DFT results

Task: estimate the LAK on r²SCAN+rVV10 geometries result for 2H-MoS2 (P63/mmc) with V on 4.17% of the Mo sites (7.7×10²⁰ cm⁻³) (bulk layered crystal, periodic array of neutral dopants, at the undoped r2SCAN+rVV10 lattice, no spin-orbit coupling) (remark: not checked against measurements).
Answer: M_rms·V_cell for dopant scattering of holes (q = 0.66 Å⁻¹, states 0.62 eV from Ev) 81 eV Å³